Computed values

Crystal, System, Theory, Remark, "Vertical PL energy, conduction band electron captured by the defect at q = +2 [eV]", Vertical photoionisation energy for electron release from charge state +1 [eV], Vertical emission energy for radiative capture of a hole by the defect in charge state +1 [eV], Vertical photoionization energy for hole emission from charge state +2 [eV]
4H-silicon carbide, "native carbon interstitial adjacent to sulfur at the carbon position, hexagonal C site, spin moment 0 μB in charge state +2 and 1 μB in charge state +1", HISS, it has rearranged away from the named sites; the pair isn't bound at some charges; such values missed their lab check, 1.60, 3.22, 0.46, 2.08